Simulation summary

compound  space group  case  method  remark  result
B1 CeSb  -  (001) in-plane biaxial strain of +1%  DFT-PBEsol  doubtful  density of states within about 0.2 eV of the Fermi level 3.343 states/eV per atom; spin polarisation near the Fermi level 87.58 %
NbSe$_{2}$  -  two-dimensional structure  DFT (LDA)  -  density of states within about 0.2 eV of the Fermi level 0.865 states/eV per atom
ScAl2  Fd-3m  on the lattice of YAl2  DFT (LDA)  -  density of states within about 0.2 eV of the Fermi level 0.628 states/eV per atom; shear modulus (Hill average) 54.55 GPa; Young's modulus (Hill average) 125.0 GPa; elastic constant C11 140.8 GPa; elastic constant C12 17.72 GPa; elastic constant C44 50.33 GPa
InTlBi$_{2}$  P3m1, trigonal  -  DFT-PBE  doubtful  density of states within about 0.2 eV of the Fermi level 0.116 states/eV per atom
SrSn2Si2  P-3m1  on the lattice of SrAl2Si2  DFT-r2SCAN  -  density of states within about 0.2 eV of the Fermi level 0.398 states/eV per atom
CdAs  P6$_{3}$mc, hexagonal  -  DFT-PBE  -  density of states within about 0.2 eV of the Fermi level 0.543 states/eV per atom; mean Fermi velocity 6.174 10⁵ m/s; energy relative to the Pbca structure 252.7 meV/atom
Ta$_{2}$S$_{5}$  I4/mmm, tetragonal  -  DFT-PBE  -  density of states within about 0.2 eV of the Fermi level 0.445 states/eV per atom; energy relative to the C2/m structure 164.6 meV/atom
BiRuLa2O6  R3  at 5 GPa  SCAN  -  density of states within about 0.2 eV of the Fermi level 0.334 states/eV per atom; spin polarisation near the Fermi level -99.99 %; largest spin moment on one atom 0.793 μB